GGA-PBEsol predicts that AlAs3Ga2 (space group I-4m2, no. 119) (at 0.5 GPa) has a lowest ω_opt(Γ) (< 0 if imaginary) of 71.06 cm-1, a κ_l,avg (300 K) of 30.62 W/(m K), a lattice thermal conductivity perpendicular to the c axis at room temperature of 33.04 W/(m K) and a mean phonon thermal conductivity κ_ph at room temperature, excluding phonon-isotope scattering of 31.03 W/(m K).

GGA-PBEsol gives CdMg5S2Se2Te2 (space group P1, no. 1) (on the lattice of Mg5ZnS2Se2Te2) a lowest ω_opt(Γ) (< 0 if imaginary) of 38.95 cm-1.

GGA-PBEsol predicts that Ba3Ti2O7 (space group Fmm2) (-2.25% uniaxial strain along [010]) has a lowest ω_opt(Γ) (< 0 if imaginary) of 78.18 cm-1, a one-third of the trace of the high-frequency dielectric tensor of 5.398 and a long-wavelength refractive index n_∞ averaged over polarisation directions of 2.323.

GGA-PBEsol predicts that As2BaCu2 (space group P4/nmm, no. 129) has a lowest ω_opt(Γ) (< 0 if imaginary) of 52.48 cm-1.

GGA-PBEsol gives C2N4NbTi5 (space group Amm2, no. 38) a lowest ω_opt(Γ) (< 0 if imaginary) of 142.5 cm-1.

r²SCAN predicts that silver diphosphide (space group P21/c, no. 14) (+2% biaxial strain in the (100) plane) has a lowest ω_opt(Γ) (< 0 if imaginary) of 52.42 cm-1.

HSE06 predicts that BeS4TeZn4 (space group R3m, no. 160) has a lowest ω_opt(Γ) (< 0 if imaginary) of 38.48 cm-1.

r²SCAN predicts that Au2GeMgO4 (space group I-4, no. 82) has a lowest ω_opt(Γ) (< 0 if imaginary) of -132.1 cm-1.